Relaxed structures from a DFT study of Si3H8 adsorbed on Ni-terminated δ-Ni2Si(100) (axes b < a < c) precovered with 2.9 PF3 per nm²

They can include metastable forms and reference structures, such as a clean host or a free molecule. Learned potentials proposed many of the starting structures, and made any amorphous part.

A slab (F9H8Ni48P3Si27), relaxed in rev-vdW-DF2 with the first 32 atoms held:
95
Lattice="10.2355 0 0 -0.551 10.2207 0 0 0 25" pbc="T T F"
Ni 0.311 1.679 6
Ni 7.85 4.234 6
Ni 5.154 6.789 6
Ni 2.457 9.344 6
Ni 4.737 0.949 6.646
Ni 2.041 3.504 6.646
Ni 9.58 6.059 6.646
Ni 6.883 8.614 6.646
Si 9.008 0.055 6.872
Si 6.311 2.61 6.872
Si 3.615 5.165 6.872
Si 0.918 7.72 6.872
Si 2.542 1.332 7.232
Si -0.155 3.887 7.232
Si 7.384 6.443 7.232
Si 4.687 8.998 7.232
Ni 8.507 2.226 7.459
Ni 5.81 4.782 7.459
Ni 3.114 7.337 7.459
Ni 0.417 9.892 7.459
Ni 6.777 0.401 8.104
Ni 4.081 2.956 8.104
Ni 1.384 5.511 8.104
Ni 8.923 8.067 8.104
Ni 0.762 2.154 8.508
Ni 8.3 4.709 8.508
Ni 5.604 7.264 8.508
Ni 2.907 9.819 8.508
Ni 9.268 0.329 9.154
Ni 6.571 2.884 9.154
Ni 3.874 5.439 9.154
Ni 1.178 7.994 9.154
Si 4.992 1.217 9.282
Si 2.296 3.78 9.306
Si 9.851 6.338 9.324
Si 7.151 8.895 9.318
Si 8.756 2.468 9.742
Si 6.065 5.05 9.741
Si 0.648 10.152 9.737
Si 3.329 7.582 9.803
Ni 2.777 1.585 9.903
Ni 0.076 4.124 9.911
Ni 7.652 6.724 9.898
Ni 4.93 9.246 9.9
Ni 7.277 0.846 10.607
Ni 4.507 3.468 10.562
Ni 1.773 5.93 10.556
Ni 9.422 8.585 10.715
Ni 7.835 4.187 11.037
Ni 0.231 1.602 11.113
Ni 5.178 6.746 11.073
Ni 2.351 9.364 11.107
Ni 4.687 0.881 11.483
Ni 1.991 3.434 11.518
Ni 9.545 5.993 11.535
Ni 6.846 8.587 11.534
Si 6.24 2.53 11.879
Si 3.545 5.077 12.111
Si 7.329 6.369 12.145
Si 2.499 1.288 12.201
Si -0.18 3.823 12.223
Ni 3.068 7.295 12.222
Si 4.652 8.954 12.216
Si 8.358 10.179 12.241
Si 0.817 7.635 12.255
Ni 5.792 4.721 12.534
Ni 8.452 2.202 12.592
Ni 0.367 9.881 12.704
Ni 4.05 2.898 12.911
Ni 1.366 5.44 12.941
Ni 6.678 0.356 13.009
Ni 8.792 7.922 13.042
H 6.288 4.966 13.994
H 8.591 2.832 14.051
H 4.027 2.65 14.451
Si 7.237 1.93 14.568
Si 5.516 3.533 14.57
P 1.05 0.104 14.742
H 4.215 8.595 14.694
Si 5.082 9.821 14.93
P 1.611 5.44 15.002
P 8.291 7.221 14.952
F 1.6 1.504 15.233
F 8.654 5.703 15.264
F 6.749 7.103 15.3
H 4.674 0.6 15.508
F 9.975 0.125 15.621
F 3.08 5.518 15.582
F 1.392 9.41 15.662
H 7.794 1.57 15.91
F 1.093 4.239 15.885
H 5.176 4.154 15.884
F 1.012 6.619 15.867
H 6.022 9.426 16.022
F 8.751 7.828 16.332

A slab (F9H8Ni48P3Si27), relaxed in rev-vdW-DF2 with the first 32 atoms held:
95
Lattice="10.2355 0 0 -0.551 10.2207 0 0 0 25" pbc="T T F"
Ni 0.311 1.679 6
Ni 7.85 4.234 6
Ni 5.154 6.789 6
Ni 2.457 9.344 6
Ni 4.737 0.949 6.646
Ni 2.041 3.504 6.646
Ni 9.58 6.059 6.646
Ni 6.883 8.614 6.646
Si 9.008 0.055 6.872
Si 6.311 2.61 6.872
Si 3.615 5.165 6.872
Si 0.918 7.72 6.872
Si 2.542 1.332 7.232
Si -0.155 3.887 7.232
Si 7.384 6.443 7.232
Si 4.687 8.998 7.232
Ni 8.507 2.226 7.459
Ni 5.81 4.782 7.459
Ni 3.114 7.337 7.459
Ni 0.417 9.892 7.459
Ni 6.777 0.401 8.104
Ni 4.081 2.956 8.104
Ni 1.384 5.511 8.104
Ni 8.923 8.067 8.104
Ni 0.762 2.154 8.508
Ni 8.3 4.709 8.508
Ni 5.604 7.264 8.508
Ni 2.907 9.819 8.508
Ni 9.268 0.329 9.154
Ni 6.571 2.884 9.154
Ni 3.874 5.439 9.154
Ni 1.178 7.994 9.154
Si 4.996 1.223 9.293
Si 2.309 3.78 9.296
Si 9.849 6.343 9.331
Si 7.147 8.889 9.304
Si 8.758 2.493 9.747
Si 3.355 7.59 9.727
Si 6.037 5.045 9.752
Si 0.644 10.118 9.808
Ni 2.78 1.576 9.902
Ni 0.112 4.164 9.893
Ni 7.616 6.684 9.899
Ni 4.932 9.253 9.897
Ni 7.261 0.871 10.581
Ni 4.524 3.463 10.598
Ni 9.325 8.463 10.574
Ni 1.855 6.06 10.708
Ni 7.803 4.21 11.044
Ni 0.274 1.694 11.07
Ni 5.054 6.736 11.107
Ni 2.478 9.263 11.077
Ni 4.69 0.896 11.504
Ni 2.026 3.449 11.498
Ni 9.539 6.004 11.547
Ni 6.824 8.556 11.511
Si 6.233 2.531 12.007
Si 10.026 3.831 12.149
Si 8.375 10.186 12.127
Si 2.51 1.273 12.222
Si 3.528 5.09 12.18
Si 7.329 6.396 12.187
Si 4.659 8.953 12.185
Ni 0.373 9.831 12.234
Si 0.819 7.606 12.298
Ni 8.461 2.213 12.521
Ni 5.794 4.742 12.562
Ni 3.076 7.326 12.702
Ni 6.726 0.369 12.941
Ni 4.057 2.887 12.952
Ni 1.304 5.333 13.035
Ni 8.823 8.002 12.968
H 8.797 2.756 13.938
H 6.255 5.142 13.991
H 6.657 0.163 14.487
H 3.889 2.723 14.495
Si 7.818 1.456 14.63
Si 5.09 3.986 14.657
P 3.321 7.95 14.683
P 1.06 4.5 14.944
F 1.148 2.919 15.043
P 8.543 7.737 15.016
F 3.127 9.486 15.013
H 8.936 0.795 15.364
H 4.309 4.977 15.449
F 4.72 7.738 15.392
F 7.868 6.392 15.508
F 9.881 4.649 15.642
F 2.41 7.406 15.848
F 7.625 8.697 15.872
F 9.791 7.72 15.986
Si 6.566 2.826 16.057
F 1.938 4.803 16.221
H 7.431 3.76 16.839
H 5.775 1.971 16.998

A slab (F9H8Ni48P3Si27), relaxed in rev-vdW-DF2 with the first 32 atoms held:
95
Lattice="10.2355 0 0 -0.551 10.2207 0 0 0 25" pbc="T T F"
Ni 0.311 1.679 6
Ni 7.85 4.234 6
Ni 5.154 6.789 6
Ni 2.457 9.344 6
Ni 4.737 0.949 6.646
Ni 2.041 3.504 6.646
Ni 9.58 6.059 6.646
Ni 6.883 8.614 6.646
Si 9.008 0.055 6.872
Si 6.311 2.61 6.872
Si 3.615 5.165 6.872
Si 0.918 7.72 6.872
Si 2.542 1.332 7.232
Si -0.155 3.887 7.232
Si 7.384 6.443 7.232
Si 4.687 8.998 7.232
Ni 8.507 2.226 7.459
Ni 5.81 4.782 7.459
Ni 3.114 7.337 7.459
Ni 0.417 9.892 7.459
Ni 6.777 0.401 8.104
Ni 4.081 2.956 8.104
Ni 1.384 5.511 8.104
Ni 8.923 8.067 8.104
Ni 0.762 2.154 8.508
Ni 8.3 4.709 8.508
Ni 5.604 7.264 8.508
Ni 2.907 9.819 8.508
Ni 9.268 0.329 9.154
Ni 6.571 2.884 9.154
Ni 3.874 5.439 9.154
Ni 1.178 7.994 9.154
Si 4.996 1.223 9.293
Si 2.308 3.78 9.295
Si 9.849 6.343 9.331
Si 7.147 8.889 9.305
Si 8.757 2.492 9.747
Si 3.355 7.59 9.727
Si 6.037 5.045 9.752
Si 0.644 10.117 9.808
Ni 2.78 1.576 9.902
Ni 0.112 4.164 9.892
Ni 7.616 6.685 9.899
Ni 4.931 9.253 9.897
Ni 7.261 0.871 10.582
Ni 4.524 3.462 10.597
Ni 9.325 8.463 10.574
Ni 1.855 6.059 10.707
Ni 7.802 4.21 11.043
Ni 0.273 1.693 11.07
Ni 5.055 6.735 11.106
Ni 2.478 9.262 11.078
Ni 4.69 0.895 11.505
Ni 2.025 3.448 11.496
Ni 9.539 6.004 11.547
Ni 6.824 8.555 11.512
Si 6.232 2.53 12.008
Si 10.026 3.83 12.146
Si 8.375 10.186 12.129
Si 2.51 1.272 12.221
Si 3.528 5.089 12.177
Si 7.329 6.395 12.187
Si 4.659 8.953 12.185
Ni 0.373 9.83 12.234
Si 0.82 7.605 12.299
Ni 8.459 2.213 12.52
Ni 5.793 4.741 12.562
Ni 3.078 7.323 12.702
Ni 6.727 0.368 12.942
Ni 4.055 2.887 12.95
Ni 1.303 5.331 13.034
Ni 8.825 8.002 12.967
H 8.787 2.765 13.934
H 6.252 5.143 13.991
H 6.666 0.159 14.49
H 3.881 2.727 14.492
Si 7.815 1.463 14.63
Si 5.084 3.988 14.657
P 3.346 7.937 14.683
P 1.047 4.492 14.94
F 1.134 2.91 15.032
P 8.57 7.731 15.017
F 3.13 9.467 15.024
H 8.935 0.814 15.368
H 4.299 4.98 15.445
F 4.762 7.747 15.365
F 7.848 6.411 15.513
F 9.862 4.639 15.624
F 2.47 7.369 15.862
F 7.716 8.721 15.904
F -0.397 7.65 15.957
Si 6.558 2.83 16.057
F 1.915 4.787 16.226
H 7.423 3.766 16.836
H 5.77 1.973 16.998

A slab (F9H8Ni48P3Si27), relaxed in rev-vdW-DF2 with the first 32 atoms held:
95
Lattice="10.2355 0 0 -0.551 10.2207 0 0 0 25" pbc="T T F"
Ni 0.311 1.679 6
Ni 7.85 4.234 6
Ni 5.154 6.789 6
Ni 2.457 9.344 6
Ni 4.737 0.949 6.646
Ni 2.041 3.504 6.646
Ni 9.58 6.059 6.646
Ni 6.883 8.614 6.646
Si 9.008 0.055 6.872
Si 6.311 2.61 6.872
Si 3.615 5.165 6.872
Si 0.918 7.72 6.872
Si 2.542 1.332 7.232
Si -0.155 3.887 7.232
Si 7.384 6.443 7.232
Si 4.687 8.998 7.232
Ni 8.507 2.226 7.459
Ni 5.81 4.782 7.459
Ni 3.114 7.337 7.459
Ni 0.417 9.892 7.459
Ni 6.777 0.401 8.104
Ni 4.081 2.956 8.104
Ni 1.384 5.511 8.104
Ni 8.923 8.067 8.104
Ni 0.762 2.154 8.508
Ni 8.3 4.709 8.508
Ni 5.604 7.264 8.508
Ni 2.907 9.819 8.508
Ni 9.268 0.329 9.154
Ni 6.571 2.884 9.154
Ni 3.874 5.439 9.154
Ni 1.178 7.994 9.154
Si 4.99 1.217 9.274
Si 2.305 3.782 9.304
Si 9.849 6.342 9.338
Si 7.149 8.886 9.309
Si 8.763 2.494 9.736
Si 6.038 5.049 9.744
Si 3.359 7.588 9.732
Si 0.64 10.12 9.814
Ni 2.771 1.577 9.9
Ni 0.111 4.162 9.911
Ni 7.615 6.687 9.911
Ni 4.934 9.248 9.898
Ni 7.283 0.851 10.574
Ni 4.503 3.477 10.588
Ni 9.319 8.473 10.574
Ni 1.864 6.051 10.7
Ni 7.813 4.213 11.025
Ni 0.25 1.698 11.091
Ni 5.066 6.723 11.119
Ni 2.478 9.263 11.081
Ni 4.679 0.892 11.473
Ni 2.026 3.448 11.511
Ni 6.828 8.569 11.523
Ni 9.536 6.001 11.555
Si 6.245 2.539 11.871
Si 2.508 1.279 12.226
Si 10.023 3.826 12.18
Si 3.538 5.088 12.203
Si 7.322 6.401 12.202
Si 4.661 8.953 12.192
Ni 0.374 9.837 12.238
Si 8.372 10.195 12.185
Si 0.825 7.612 12.272
Ni 8.449 2.216 12.558
Ni 5.799 4.732 12.577
Ni 3.08 7.329 12.697
Ni 6.705 0.384 12.925
Ni 4.062 2.882 12.938
Ni 1.311 5.349 13.017
Ni 8.838 8.005 12.96
H 8.651 2.838 13.97
H 6.379 4.951 14.008
H 6.409 0.37 14.461
H 4.078 2.549 14.465
Si 7.273 1.88 14.58
Si 5.545 3.5 14.569
P 3.288 7.884 14.699
P 1.292 4.616 14.969
P 8.527 7.838 15.003
F 3.278 9.418 15.087
F 1.003 3.07 15.172
F 4.595 7.453 15.475
F 8.072 6.442 15.595
F 7.386 8.706 15.676
F 2.233 7.434 15.788
H 5.206 4.123 15.885
F 2.586 4.684 15.878
F 0.255 5.148 16.035
F 9.672 8.154 16.043
H 9.63 0.784 16.444
Si 8.364 1.55 16.639
H 8.681 2.902 17.188
H 7.463 0.827 17.583

A slab (F9H8Ni48P3Si27), relaxed in rev-vdW-DF2 with the first 32 atoms held:
95
Lattice="10.2355 0 0 -0.551 10.2207 0 0 0 25" pbc="T T F"
Ni 0.311 1.679 6
Ni 7.85 4.234 6
Ni 5.154 6.789 6
Ni 2.457 9.344 6
Ni 4.737 0.949 6.646
Ni 2.041 3.504 6.646
Ni 9.58 6.059 6.646
Ni 6.883 8.614 6.646
Si 9.008 0.055 6.872
Si 6.311 2.61 6.872
Si 3.615 5.165 6.872
Si 0.918 7.72 6.872
Si 2.542 1.332 7.232
Si -0.155 3.887 7.232
Si 7.384 6.443 7.232
Si 4.687 8.998 7.232
Ni 8.507 2.226 7.459
Ni 5.81 4.782 7.459
Ni 3.114 7.337 7.459
Ni 0.417 9.892 7.459
Ni 6.777 0.401 8.104
Ni 4.081 2.956 8.104
Ni 1.384 5.511 8.104
Ni 8.923 8.067 8.104
Ni 0.762 2.154 8.508
Ni 8.3 4.709 8.508
Ni 5.604 7.264 8.508
Ni 2.907 9.819 8.508
Ni 9.268 0.329 9.154
Ni 6.571 2.884 9.154
Ni 3.874 5.439 9.154
Ni 1.178 7.994 9.154
Si 4.99 1.216 9.255
Si 2.295 3.783 9.309
Si 9.85 6.341 9.34
Si 7.156 8.891 9.313
Si 8.756 2.469 9.742
Si 6.066 5.052 9.735
Si 0.649 10.152 9.735
Si 3.327 7.578 9.811
Ni 2.776 1.587 9.895
Ni 0.075 4.126 9.916
Ni 7.65 6.72 9.914
Ni 4.934 9.243 9.886
Ni 7.281 0.843 10.606
Ni 4.501 3.481 10.562
Ni 1.77 5.927 10.569
Ni 9.432 8.582 10.717
Ni 7.831 4.193 11.032
Ni 0.231 1.598 11.113
Ni 5.176 6.732 11.081
Ni 2.345 9.36 11.115
Ni 4.695 0.884 11.443
Ni 1.992 3.43 11.521
Ni 6.847 8.586 11.529
Ni 9.536 5.995 11.555
Si 6.241 2.534 11.857
Si 3.536 5.071 12.15
Si 2.505 1.281 12.191
Si -0.187 3.815 12.221
Si 7.325 6.378 12.182
Ni 3.06 7.288 12.232
Si 4.643 8.94 12.178
Si 8.361 10.178 12.231
Si 0.814 7.633 12.283
Ni 5.791 4.718 12.549
Ni 8.441 2.196 12.582
Ni 0.374 9.889 12.722
Ni 4.066 2.876 12.896
Ni 6.658 0.354 12.999
Ni 1.347 5.424 12.958
Ni 8.794 7.944 13.046
H 8.566 2.855 14.009
H 6.338 4.949 13.983
H 4.077 2.569 14.428
Si 7.233 1.89 14.575
Si 5.516 3.513 14.566
H 3.995 0.075 14.656
P 1.038 0.159 14.754
Si 4.87 9.913 14.855
P 1.47 5.27 15.025
P 8.416 7.559 15.064
H 4.901 8.434 15.108
F 1.527 1.591 15.218
F 7.823 6.149 15.479
F 9.944 0.164 15.616
F 2.438 4.213 15.685
F 1.363 9.51 15.73
H 7.87 1.576 15.886
H 5.133 4.174 15.851
F 0.177 4.89 15.854
F 1.939 6.519 15.867
F 7.385 8.444 15.868
F 9.581 7.592 16.13
H 5.789 0.326 16.174

A slab (F9H8Ni48P3Si27), relaxed in rev-vdW-DF2 with the first 32 atoms held:
95
Lattice="10.2355 0 0 -0.551 10.2207 0 0 0 27.5" pbc="T T F"
Ni 0.311 1.679 6
Ni 7.85 4.234 6
Ni 5.154 6.789 6
Ni 2.457 9.344 6
Ni 4.737 0.949 6.646
Ni 2.041 3.504 6.646
Ni 9.58 6.059 6.646
Ni 6.883 8.614 6.646
Si 9.008 0.055 6.872
Si 6.311 2.61 6.872
Si 3.615 5.165 6.872
Si 0.918 7.72 6.872
Si 2.542 1.332 7.232
Si -0.155 3.887 7.232
Si 7.384 6.443 7.232
Si 4.687 8.998 7.232
Ni 8.507 2.226 7.459
Ni 5.81 4.782 7.459
Ni 3.114 7.337 7.459
Ni 0.417 9.892 7.459
Ni 6.777 0.401 8.104
Ni 4.081 2.956 8.104
Ni 1.384 5.511 8.104
Ni 8.923 8.067 8.104
Ni 0.762 2.154 8.508
Ni 8.3 4.709 8.508
Ni 5.604 7.264 8.508
Ni 2.907 9.819 8.508
Ni 9.268 0.329 9.154
Ni 6.571 2.884 9.154
Ni 3.874 5.439 9.154
Ni 1.178 7.994 9.154
Si 4.998 1.221 9.324
Si 2.295 3.776 9.304
Si 9.837 6.328 9.304
Si 7.141 8.889 9.323
Si 8.725 2.457 9.795
Si 6.03 5.014 9.796
Si 3.342 7.578 9.784
Si 0.638 10.124 9.795
Ni 2.775 1.577 9.908
Ni 0.075 4.13 9.905
Ni 7.615 6.688 9.908
Ni 4.92 9.243 9.924
Ni 1.805 5.956 10.531
Ni 7.18 0.827 10.573
Ni 4.478 3.395 10.576
Ni 9.339 8.486 10.576
Ni 0.342 1.714 11.049
Ni 7.885 4.268 11.051
Ni 5.191 6.831 11.056
Ni 2.498 9.386 11.054
Ni 4.722 0.938 11.548
Ni 2.014 3.484 11.521
Ni 9.56 6.031 11.521
Ni 6.874 8.597 11.546
Si 2.529 1.32 12.223
Ni 8.479 2.199 12.236
Si 6.236 2.545 12.218
Si -0.177 3.864 12.228
Ni 5.792 4.762 12.246
Si 3.551 5.103 12.188
Si 7.372 6.43 12.224
Ni 3.093 7.317 12.24
Si 0.857 7.652 12.188
Si 4.685 8.994 12.247
Ni 0.4 9.871 12.244
Si 8.398 10.199 12.211
Ni 1.346 5.471 12.862
Ni 6.761 0.381 12.977
Ni 4.024 2.94 12.963
Ni 8.908 8.01 12.966
P 6.908 0.522 15.046
P 3.655 3.082 15.003
P 9.085 7.635 15.003
F 2.23 3.609 15.447
F 9.709 6.24 15.423
F 8.314 0.277 15.726
F 6.601 1.912 15.736
F 3.695 1.794 15.914
F 4.52 4.038 15.907
F 7.807 7.578 15.929
F -0.247 8.551 15.912
F 5.491 9.828 15.994
H 7.042 4.963 17.157
H 8.555 3.267 17.999
Si 7.631 4.373 18.397
H 9.863 6.592 18.758
H 6.688 8.37 18.99
H 6.525 3.795 19.217
Si 8.758 6.038 19.605
Si 7.306 7.775 20.213
H 9.376 5.442 20.831
H 8.03 8.852 20.952
H 6.215 7.247 21.086

A slab (F9H8Ni48P3Si27), relaxed in rev-vdW-DF2 with the first 32 atoms held:
95
Lattice="10.2355 0 0 -0.551 10.2207 0 0 0 27.5" pbc="T T F"
Ni 0.311 1.679 6
Ni 7.85 4.234 6
Ni 5.154 6.789 6
Ni 2.457 9.344 6
Ni 4.737 0.949 6.646
Ni 2.041 3.504 6.646
Ni 9.58 6.059 6.646
Ni 6.883 8.614 6.646
Si 9.008 0.055 6.872
Si 6.311 2.61 6.872
Si 3.615 5.165 6.872
Si 0.918 7.72 6.872
Si 2.542 1.332 7.232
Si -0.155 3.887 7.232
Si 7.384 6.443 7.232
Si 4.687 8.998 7.232
Ni 8.507 2.226 7.459
Ni 5.81 4.782 7.459
Ni 3.114 7.337 7.459
Ni 0.417 9.892 7.459
Ni 6.777 0.401 8.104
Ni 4.081 2.956 8.104
Ni 1.384 5.511 8.104
Ni 8.923 8.067 8.104
Ni 0.762 2.154 8.508
Ni 8.3 4.709 8.508
Ni 5.604 7.264 8.508
Ni 2.907 9.819 8.508
Ni 9.268 0.329 9.154
Ni 6.571 2.884 9.154
Ni 3.874 5.439 9.154
Ni 1.178 7.994 9.154
Si 4.997 1.222 9.319
Si 2.295 3.776 9.302
Si 9.839 6.329 9.306
Si 7.142 8.889 9.321
Si 8.726 2.455 9.796
Si 6.032 5.015 9.794
Si 3.341 7.579 9.783
Si 0.636 10.122 9.797
Ni 2.772 1.575 9.907
Ni 0.075 4.13 9.905
Ni 7.617 6.689 9.905
Ni 4.919 9.244 9.92
Ni 1.802 5.958 10.534
Ni 7.181 0.827 10.571
Ni 4.479 3.393 10.569
Ni 9.338 8.487 10.58
Ni 0.339 1.708 11.054
Ni 7.884 4.261 11.053
Ni 5.188 6.829 11.054
Ni 2.492 9.381 11.057
Ni 4.714 0.94 11.54
Ni 2.009 3.478 11.515
Ni 9.561 6.028 11.521
Ni 6.872 8.596 11.542
Si 2.525 1.317 12.226
Ni 8.478 2.19 12.247
Si 6.239 2.545 12.206
Si -0.181 3.859 12.227
Ni 5.792 4.761 12.246
Si 3.552 5.102 12.153
Si 7.37 6.426 12.215
Ni 3.092 7.313 12.25
Si 0.855 7.648 12.201
Si 4.678 8.991 12.236
Si 8.393 10.192 12.234
Ni 0.396 9.867 12.253
Ni 1.347 5.463 12.865
Ni 6.745 0.375 12.963
Ni 4.026 2.943 12.952
Ni 8.9 8.002 12.967
P 6.767 0.47 15.032
P 3.644 3.216 14.972
P 8.993 7.591 15.002
F 2.262 3.919 15.326
F 9.634 6.203 15.421
F 6.472 1.858 15.732
F 8.108 0.148 15.805
F 7.664 7.469 15.844
F 4.573 4.133 15.856
F 5.241 9.798 15.892
F 3.511 1.989 15.956
F -0.42 8.508 15.984
H 9.545 3.221 16.135
Si 9.543 3.211 17.636
H 1.202 5.776 17.807
H 7.33 5.487 17.95
H 9.669 1.785 18.078
H 6.355 3.271 18.149
H 2.416 3.736 18.317
Si 7.545 4.108 18.483
Si 1.114 4.448 18.486
H 0.895 4.68 19.946
H 7.662 4.192 19.97

A slab (F9Ni48P3Si24), relaxed in rev-vdW-DF2 with the first 32 atoms held:
84
Lattice="10.2355 0 0 -0.551 10.2207 0 0 0 25" pbc="T T F"
Ni 0.311 1.679 6
Ni 7.85 4.234 6
Ni 5.154 6.789 6
Ni 2.457 9.344 6
Ni 4.737 0.949 6.646
Ni 2.041 3.504 6.646
Ni 9.58 6.059 6.646
Ni 6.883 8.614 6.646
Si 9.008 0.055 6.872
Si 6.311 2.61 6.872
Si 3.615 5.165 6.872
Si 0.918 7.72 6.872
Si 2.542 1.332 7.232
Si -0.155 3.887 7.232
Si 7.384 6.443 7.232
Si 4.687 8.998 7.232
Ni 8.507 2.226 7.459
Ni 5.81 4.782 7.459
Ni 3.114 7.337 7.459
Ni 0.417 9.892 7.459
Ni 6.777 0.401 8.104
Ni 4.081 2.956 8.104
Ni 1.384 5.511 8.104
Ni 8.923 8.067 8.104
Ni 0.762 2.154 8.508
Ni 8.3 4.709 8.508
Ni 5.604 7.264 8.508
Ni 2.907 9.819 8.508
Ni 9.268 0.329 9.154
Ni 6.571 2.884 9.154
Ni 3.874 5.439 9.154
Ni 1.178 7.994 9.154
Si 5 1.22 9.34
Si 2.306 3.776 9.32
Si 9.85 6.339 9.315
Si 7.14 8.901 9.313
Si 0.654 10.142 9.72
Si 8.734 2.456 9.797
Si 6.048 5.031 9.785
Si 3.321 7.572 9.809
Ni 2.779 1.575 9.905
Ni 0.074 4.125 9.9
Ni 7.648 6.723 9.891
Ni 4.907 9.235 9.917
Ni 7.168 0.854 10.535
Ni 4.511 3.385 10.527
Ni 1.794 5.913 10.575
Ni 9.431 8.61 10.723
Ni 0.334 1.592 11.079
Ni 7.892 4.277 11.05
Ni 5.183 6.825 11.055
Ni 2.357 9.36 11.084
Ni 1.981 3.447 11.53
Ni 9.575 6.054 11.528
Ni 6.868 8.597 11.522
Ni 4.697 0.88 11.564
Si 2.511 1.287 12.196
Ni 8.465 2.195 12.224
Si -0.188 3.865 12.211
Ni 5.775 4.733 12.226
Si 3.535 5.074 12.182
Si 7.353 6.405 12.159
Ni 3.075 7.297 12.236
Si 4.66 8.954 12.246
Si 8.394 10.197 12.239
Si 6.222 2.509 12.276
Si 0.832 7.653 12.285
Ni 0.407 9.888 12.717
Ni 6.738 0.335 12.886
Ni 4.02 2.899 12.854
Ni 1.347 5.448 12.965
Ni 8.805 7.967 13.05
P 1.146 0.11 14.752
P 1.44 5.143 15.02
P 8.218 7.476 14.992
F 2.035 1.322 15.263
F 8.293 5.95 15.409
F 6.701 7.728 15.363
F 10.085 0.485 15.568
F 0.537 4.025 15.677
F 2.818 4.697 15.652
F 1.198 9.235 15.709
F 1.107 6.312 16.025
F 8.85 8.075 16.308
